formula	case	method	remark	kt² [%]
wurtzite ZnO with Na on 4.17% of the cation sites and B on 4.17% of the cation sites	stress-free, one quasi-random Zn44Na2B2O48 cell	HSE06	not checked against measurements	6.4
wurtzite GaN with Ca on 4.17% of the cation sites and Hf on 4.17% of the cation sites	stress-free, one quasi-random Ga44Ca2Hf2N48 cell	HSE06	not checked against measurements	2.8
wurtzite AlN with Gd on 25% of the cation sites	stress-free, one quasi-random Al36Gd12N48 cell	PBEsol	the same calculation in r2SCAN+rVV10 missed its lab check	10.2
wurtzite GaN with Sc on 25% of the cation sites, with the dopants confined to every second basal plane	stress-free, Ga36Sc12N48 cell	LDA	not checked against measurements	4.5
hexagonal wurtzite AlN with a cation-site Mg fraction of 2.08% and an anion-site O fraction of 2.08%	stress-free, one quasi-random Al47MgN47O cell	r²SCAN+rVV10	this method missed its lab check	7.2
Sr-Zr co-doped wurtzite AlN with 8.33% Sr and 8.33% Zr on the cation sites	stress-free, one quasi-random Al40Sr4Zr4N48 cell	LDA	the same calculation in r2SCAN+rVV10 missed its lab check	8.3
wurtzite-structure GaN with 41.7% of its cation sites occupied by Sc	(0001) film at +1% biaxial strain, one quasi-random Ga28Sc20N48 cell	r2SCAN	not checked against measurements	18.2
wurtzite-structure GaN with 8.33% of its cation sites occupied by Sc	(0001) film at -3% biaxial strain, one quasi-random Ga44Sc4N48 cell	PBEsol	not checked against measurements	0.5
w-Al₀.₇₅Sc₀.₂₅N with 18.8% Hf and 6.25% compensating vacancies on the cation sublattice	stress-free, one quasi-random Al24Sc12Hf9N48 cell	r²SCAN+rVV10	this method missed its lab check	30.2
wurtzite-structure Al₀.₇₅Sc₀.₂₅N with 8.33% of its cation sites occupied by Ga	stress-free, one quasi-random Al32Sc12Ga4N48 cell	r2SCAN	the same calculation in r2SCAN+rVV10 missed its lab check	13.3
wurtzite AlN with Sc on 33.3% of the cation sites, with the dopants confined to every second basal plane	stress-free, Al32Sc16N48 cell	PBEsol	the same calculation in r2SCAN+rVV10 missed its lab check	15.8
wurtzite AlN with Cr on 8.33% of the cation sites	stress-free, one quasi-random Al44Cr4N48 cell	HSE06	the same calculation in r2SCAN+rVV10 missed its lab check	10.3
wurtzite-structure Al₀.₇₅Sc₀.₂₅N with 2.08% of its cation sites occupied by Gd	stress-free, one quasi-random Al35Sc12GdN48 cell	r²SCAN+rVV10	this method missed its lab check	15.5
Sr-Ge co-doped wurtzite AlN with 8.33% Sr and 8.33% Ge on the cation sites	stress-free, one quasi-random Al40Sr4Ge4N48 cell	PBEsol	the same calculation in r2SCAN+rVV10 missed its lab check	5.7
wurtzite GaN with O on 12.5% of the anion sites and compensating vacancies on 4.17% of the cation sites	stress-free, Ga46N42O6 cell	r2SCAN	not checked against measurements	1.7
wurtzite-structure ZnO with 25% of its cation sites occupied by Be	(0001) film at +1% biaxial strain, one quasi-random Zn36Be12O48 cell	PBEsol	not checked against measurements	6.7
wurtzite Al0.75Sc0.25N with Hf on 8.33% of the cation sites and C on 8.33% of the anion sites	stress-free, one quasi-random Al32Sc12Hf4C4N44 cell	LDA	the same calculation in r2SCAN+rVV10 missed its lab check	21.6
hexagonal wurtzite Al₀.₇₅Sc₀.₂₅N with a cation-site Mg fraction of 2.08% and an anion-site O fraction of 2.08%	stress-free, one quasi-random Al35Sc12MgN47O cell	HSE06	the same calculation in r2SCAN+rVV10 missed its lab check	17.5
wurtzite-structure Ga₀.₇₅Sc₀.₂₅N with 12.5% of its cation sites occupied by B	stress-free, one quasi-random Ga30Sc12B6N48 cell	LDA	not checked against measurements	13.1
wurtzite AlN with Li on 8.33% of the cation sites and Hf on 16.7% of the cation sites	stress-free, one quasi-random Al36Hf8Li4N48 cell	r²SCAN+rVV10	this method missed its lab check	18.9
Mg-Si co-doped wurtzite GaN with 16.7% Mg and 16.7% Si on the cation sites	(0001) film at +2% biaxial strain, one quasi-random Ga32Mg8Si8N48 cell	LDA	not checked against measurements	5.0
wurtzite-structure Al₀.₆₇Sc₀.₃₃N with 16.7% of its cation sites occupied by B	(0001) film at -2% biaxial strain, one quasi-random Al24Sc16B8N48 cell	r2SCAN	the same calculation in r2SCAN+rVV10 missed its lab check	7.1
wurtzite-structure AlN with 8.33% of its cation sites occupied by Lu	stress-free, one quasi-random Al44Lu4N48 cell	r²SCAN+rVV10	this method missed its lab check	9.1
Zn-Zr co-doped wurtzite AlN with 4.17% Zn and 4.17% Zr on the cation sites	stress-free, one quasi-random Al44Zn2Zr2N48 cell	PBEsol	the same calculation in r2SCAN+rVV10 missed its lab check	8.9